According to r²SCAN, B at the Σ19 (331)[1-10] symmetric tilt grain boundary in fcc Cu (one solute atom per 1.11 nm²) (remark: this method missed its lab check) has an E_seg at the most stable segregation site, relative to an interstitial site in bulk Cu (negative if bound) of -1.63 eV.
According to RPBE, O at the coincidence interface of Cu(111) with W(110) (one solute atom per 1.11 nm², matched at 10:8 surface cells, rotated by 5.3°, W strained by -0.3% and -2.3%) (remark: not checked against measurements; an idealized interface, with no sites tried inside the W) has an E_seg at the most stable segregation site, relative to an interstitial site in bulk Cu (negative if bound) of -1.56 eV.
At the RPBE level, N at the coincidence interface of Cu(111) with N-terminated wurtzite AlN(000-1) (one solute atom per 0.72 nm², matched at 13:9 surface cells, rotated by 13.9°, AlN strained by -2.2% and -2.2%) (remark: not checked against measurements; an idealized interface, with no sites tried inside the AlN; the cell's two interfaces act on each other across the thin layer) shows an E_seg at the most stable segregation site, relative to an interstitial site in bulk Cu (negative if bound) of -0.50 eV.